Simulation summary

With hybrid DFT (HSE06), we obtain for As₄O₁₂Si₃ (C2) a theoretical direct gap Eg^dir of 4.93 eV and a theoretical Eg^SOC of 4.67 eV.

With hybrid DFT (HSE06), we obtain for BiO₃Sc (Pnma) a theoretical direct gap Eg^dir of 4.05 eV and a theoretical Eg^SOC of 3.52 eV.

Calculations on BeC₈Li₂Si₄ (Imm2) with hybrid DFT (HSE06) yield a theoretical direct gap Eg^dir of 3.24 eV.

Calculations on Ag₂GaRb₃S₄ (P2₁/c) with hybrid DFT (HSE06) yield a theoretical direct gap Eg^dir of 3.07 eV.

Calculations on PtSSi (Pbca) with hybrid DFT (HSE06) yield a theoretical direct gap Eg^dir of 1.91 eV and a theoretical Eg^SOC of 1.78 eV.

Calculations on MgBeSi2P4 (I-4) with DFT (r2SCAN) yield a theoretical direct gap Eg^dir of 1.57 eV.

Calculations on NaCuTe (P4/nmm) with hybrid DFT (HSE06) yield a theoretical direct gap Eg^dir of 1.64 eV, a theoretical Eg^SOC of 1.41 eV, a density ρ of 5.16 g/cm³ and an energy relative to competing phases of 8 meV per atom.

Calculations on Li3Hf2TaIr2PtGa2Si (Cm) with DFT (r2SCAN) yield a theoretical direct gap Eg^dir of 2.01 eV and a theoretical Eg^SOC of 1.56 eV.